Computed values

We ran B3LYP-D4/C-PCM with no outer waters on aqueous [Ge(C4H3O5)(OH)3]²⁻ (trigonal bipyramidal, singlet, ligand bound by 1 alcohol O and 1 carboxyl O; ligand, in any protonation state: L-malate) and found that its Ge–O (ligand alcohol) bond distance is 1.825 Å, its d(Ge–O_carboxyl) is 2.058 Å, its shortest Ge–O(hydroxo) bond distance is 1.800 Å and its maximum Ge–O bond length to a hydroxide ligand is 1.836 Å.